Calculated properties

Formula  Space group  System  Method  Result
Eu2SnCl6  P-62m  -  the free ion's multiplets  μ_eff (free f ion, 300 K) 7.9 Bohr magnetons
BaHg2In6  P4/mmm  wavelength: 633, thickness: 10  PBEsol  smallest principal plasma frequency ħω_p 4.42 eV; intermediate principal plasma energy normalized to the largest 1; spectral reflectance at 633 nm 82 %; plasmonic quality factor −ε1/ε2 at 633 nm 1.32; lightness in CIE L*a*b* colour space 92; color coordinate a* 1